[r²SCAN+rVV10] Pnma SrZrO3(010) on Fm-3m Ir(100) (remark: it rests on a soft mode; an idealized interface; this method failed its lab check): inverse interface capacitance with both electronic and lattice screening = 0.5 m²/F, excess equivalent oxide thickness Δt_eq with ions relaxed in the field = 0.2 Å
[r²SCAN with HSE06 band edges] CoSi2/Si(100) Schottky contact, with Ti segregation (remark: this method failed its lab check): electron injection barrier = 0.57 eV, hole injection barrier = 0.55 eV
[DFT (r2SCAN)] crystalline HfMoC2/a-HfO2 gate stack (remark: a learned potential made the glass): work function of the separated electrode = 3.506 eV, work per unit area to separate the interface without relaxation = 1.909 J m-2
[r²SCAN+rVV10 with HSE06 band edges] Sn(100) on rock salt-type SrO(001): electron injection barrier = 1.91 eV
[r²SCAN with hybrid band edges] a-SiO2/single-layer WS2 gate stack (remark: a learned potential made the glass; this method failed its lab check): conduction-band offset ΔE_c (insulator relative to the semiconductor) = 3.15 eV, valence-band offset ΔE_v (barrier for holes) = 4.59 eV
[DFT (r2SCAN)] largely disordered AlMg/a-HfO2 gate stack (remark: a learned potential made the glass; this method failed its lab check): metal gate effective work function = 3.494 eV
[r²SCAN with HSE06 band edges] TiNi3/c-BN(001) Schottky contact (remark: this method failed its lab check): electron injection barrier = 3.62 eV, hole injection barrier = 2.16 eV
[r²SCAN+rVV10 with HSE06 band edges] P-3m1 Ti2O(0001) on R-3m RbPrSe2(0001) (remark: this method failed a lab check: a barrier's change between two metals on one substrate; 4f levels left out): electron injection barrier = 2.44 eV, hole injection barrier = 0.07 eV
[HSE06 + SOC] Ga0.1875Al0.8125N/GaN heterojunction grown on GaN(0001): CBM of the second layer relative to the first layer = -1.020 eV, calculated bandgap of the first layer = 4.669 eV, calculated bandgap of the second layer = 3.223 eV
[hybrid DFT (HSE06)] AlAs/GaAs(001) heterojunction with an interfacial Sb_As defect, 1.56×10¹⁴ atoms/cm²: ΔE (substituting for As in bulk GaAs, relative to the main interface site) = 0.00 eV, energy relative to the main interface site (As site, third atomic layer of GaAs) = 0.00 eV, ΔE (substituting for As in bulk AlAs, relative to the main interface site) = 0.27 eV
[DFT (r2SCAN)] Ta/In2AsP(110) Schottky contact: interface energy = -0.21 J m-2
[r²SCAN+rVV10] Ir(111)/single-layer h-BN: energy per unit area to separate the interface into unrelaxed slabs = 0.464 J m-2, interfacial spacing = 3.415 Å, work function Φ of the contact = 5.634 eV, vacuum-level shift ΔE_vac upon sheet adsorption = -0.856 eV
[DFT (r2SCAN)] LaPd3/AlP(001) Schottky contact: interface energy = 0.34 J m-2
[a dielectric-dependent hybrid + SOC] Sr0.5Ba0.5HfO3/SrSnO3 heterojunction grown on SrSnO3(001) (remark: this method failed a lab check: barrier for electrons): CBM of the second layer relative to the first layer = -1.947 eV
[HSE06 + SOC] AlP0.875Sb0.125/Si0.0625Ge0.9375 on Ge(110) (remark: this method failed a lab check: barrier for electrons): CBM of the second layer relative to the first layer = 0.219 eV
[r²SCAN+rVV10 with HSE06 band edges] I4/mcm SrS2(112) contacted by I4/mmm ZrH2(101) (remark: this method failed a lab check: a barrier's change between two metals on one substrate): electron injection barrier = 1.04 eV, hole injection barrier = 1.33 eV
[r²SCAN with HSE06 band edges] PtGe/ZnO(10-10) Schottky contact (remark: this method failed its lab check): electron injection barrier = -0.01 eV, hole injection barrier = 2.51 eV
[dielectric-dependent PBE0] a-LuNbO4/4H-SiC gate stack (remark: a learned potential made the glass): calculated band-gap energy of the gate insulator = 5.396 eV
[r²SCAN+rVV10] P63/mmc NiSb(10-11) on Fm-3m KF(100): closest atomic contact across the interface = 2.02 Å, interface dipole = 2.21 eV
[hybrid DFT (HSE06)] I-42d CuAlS2(103) on I-42d CuGaS2(103), fit 4 (remark: not checked against measurements): VBM of the film relative to the substrate = -0.24 eV, CBM of the film relative to the substrate = 0.70 eV
[r²SCAN+rVV10] TiAl(101) on NiSi2(111) (fluorite structure): interfacial separation = 2.02 Å
[r²SCAN+rVV10] film of P-3m1 Mg(OH)2(0001) on P63/mmc Co(0001) (remark: this method missed its lab check): film electronic permittivity (out-of-plane) = 2.56
[r²SCAN+rVV10 with HSE06 band edges] monolayer Bi2Te2S stacked on monolayer ZrS3 (remark: this method failed a lab check: barrier for holes): VBM of the bottom layer relative to the top layer = -0.954 eV
[DFT (r2SCAN)] Y3Si5 on Si(001), with segregated Ir: interface energy = 0.50 J m-2